First-principles data

crystal & space group & method & remark & enthalpy of mixing ΔH_mix from the R-3 end members TiAlBr6 and TiAlCl6 [meV atom⁻¹] \\
\hline
AlTiBr5Cl & P1 & DFT-PBEsol & doubtful: the cells may differ in a second way, such as a distortion that only some of them made, so their differences needn't come from the stated change & 5.485 \\